Simulation summary

* ordered In0.5Ga0.5Ta2Te2 (space group #10): r2SCAN elastic shear modulus 11 GPa, elastic modulus (E) 28 GPa
* K3Pt4Sn4 (space group #217): r2SCAN elastic shear modulus 29 GPa, elastic modulus (E) 76 GPa